DFT results

aminated monoclinic HfO2(001) bearing 3.8 μ-NH2 and 3.8 μ-OH per nm², band of the twist of NH2 bonded to two Hf (mixed with the wag of NH2 bonded to two Hf; one mode per cell) at the reacting site after the step N-H* + HfCl4 → N-HfCl3* + HCl, simulation cell of 1.1 nm² / DFT-PBEsol (remark: such values missed their lab check in r2SCAN+rVV10; the product may have lower forms) / harmonic wavenumber: 685 cm-1
α-quartz silicon dioxide (#154), Sn atom occupying a Si lattice site next to a Hf atom occupying a Si lattice site, charge -1, spin 1/2, about C1 symmetry, nucleus: Sn with 4 O at 1.99 to 2.06 Å, part of the defect and with the most spin / r²SCAN on HSE06 geometries (remark: a lower, rearranged state exists) / net spin on the atom (in its Voronoi cell): 0.454 electrons